First-principles data

According to DFT-HSE06, ZnInON in Pca21, #29 has a lattice thermal conductivity along the a axis at 300 K from the Boltzmann transport equation with HSE06 of 26.98 W/(m K), a κ_lat along the b axis at 300 K from the phonon Boltzmann equation in HSE06 of 24.86 W/(m K), a c-axis lattice thermal conductivity at 300 K from the Boltzmann transport equation with HSE06 of 29.81 W/(m K), a Λ50 at 300 K (phonon BTE, HSE06) of 178.0 nm, a Tr(κL)/3 of the isotope-pure crystal at 300 K from the phonon Boltzmann equation with HSE06 of 28.19 W/(m K) and a Γ_4ph/Γ_total of heat-carrying modes (300 K, BTE, HSE06) of 6.9 %.
At the DFT-HSE06 level, Bi2TiO5 in Cmc21 shows a lattice thermal conductivity along the a axis at 300 K from the Boltzmann transport equation with HSE06 of 1.16 W/(m K), a κ_lat along the b axis at 300 K from the phonon Boltzmann equation in HSE06 of 1.32 W/(m K), a c-axis lattice thermal conductivity at 300 K from the Boltzmann transport equation with HSE06 of 1.88 W/(m K), a Λ50 at 300 K (phonon BTE, HSE06) of 4.3 nm, a Tr(κL)/3 of the isotope-pure crystal at 300 K from the phonon Boltzmann equation with HSE06 of 1.45 W/(m K) and a Γ_4ph/Γ_total of heat-carrying modes (300 K, BTE, HSE06) of 22.6 %.